Calculated properties

When Sb_Hf in monoclinic HfZrS₄ [P2/m] (site fraction 1/4) is calculated with PET-OMAD-S (machine-learned potential) (remark: doubtful: it includes the strain energy of another functional's geometry), the substitution energy E_sub is 4.51 eV.
When a sheet of brucite MgH₂O₂ [P-3m1] (3-layer-thick film) is calculated with PBE+D3, the ionization energy is 4.53 eV.
When Zr substituting for In in corundum-type In2O3 [R-3c] (1 in 12) is calculated with PET-OMat-S+D3(BJ) (machine-learned potential), the substitution energy E_sub is -4.34 eV.
We ran GGA-PBEsol on the (10-10) surface of CoPd [R-3m] (5.3 Å film) and found that its net spin moment is 1.11 μB/atom.
Experimentally, Mn3Ga (D0_22, I4/mmm) has an ordered moment of 3.29 μB (for Mn, 2b site, total magnitude, tilted 21 deg from c-axis, neutron diffraction). We ran LDA on hexagonal Mn₃Ga [P-6m2] and found that its electronic DOS in a window of about ±0.4 eV centered on the Fermi energy is 1.147 states/eV per atom, its spin polarization near the Fermi level is -7.69 % and its largest atomic spin magnetic moment is 0.550 μB.
When the B1 scandium nitride (110) surface (d_slab = 16.0 Å) is calculated with r²SCAN+rVV10, the electron affinity (EA) is 3.12 eV.
When zinc-blende AlP [F-43m] is calculated with GFN1-xTB (tight binding), the Voigt–Reuss–Hill shear modulus is 35.17 GPa, the isotropic Young's modulus in the Voigt–Reuss–Hill (VRH) scheme is 88.75 GPa, the second-order elastic constant C11 is 95.18 GPa, the second-order elastic constant C12 is 45.50 GPa, the second-order elastic constant C44 is 44.41 GPa and the Voigt-Reuss-Hill Poisson ratio ν_VRH is 0.262.
We ran PET-MAD-S 1.6 (machine-learned potential) on the (10-10) surface of NbSiC2 [P63mc] (11.0 Å film) and found that its γ_surf is 1.71 J m-2.